Calculated properties

OFR2 gives C4H6 (C2/m) (remark: doubtful: it includes the strain energy of another functional's geometry) a formation energy from the elements of 0.06 eV atom⁻¹. MACE-MPA-0 (machine-learned potential) predicts that Cr2Ge2Th (I4/mmm, #139) has a formation energy from the elements of -0.29 eV atom⁻¹.